First-principles data

Au3 Cu1 Sn4 (P2/m, no. 10), -3% [001] uniaxial strain by r2SCAN meta-GGA → atomic volume 21.8 A^3/atom
Mn1 Si2 Sr1 (I4/mmm, no. 139), at a pressure of 4 GPa by MACE-MPA-0 (machine-learned potential) → atomic volume 19.6 A^3/atom